{"formula": "monoclinic FeCoTe4", "sg": "P2/m", "case": "nanosheet, 1-layer slab", "xc": "r2SCAN+rVV10", "average nearest-neighbor distance [angstrom]": 2.553, "geometric thickness (center to center of the outermost atoms) [angstrom]": 3.021, "lattice parameter along the a axis [angstrom]": 3.624, "lattice parameter b [angstrom]": 6.317}